Calculated properties

silicon in #227, Mg on Si's site at the perfect screw dislocation, Burgers vector 1/2⟨110⟩, line along ⟨110⟩, core structure: glide set, reconstructed with a double period, one defect per 15.4 Å of line by HSE06 on r2SCAN geometries (remark: the same calculation in r2SCAN missed its lab check) => defect–dislocation interaction energy, attraction counted as positive, Fermi energy 0.22 eV above the valence band edge 1.50 eV, defect–dislocation interaction energy, attraction counted as positive, Fermi energy 0.95 eV above the valence band edge 1.04 eV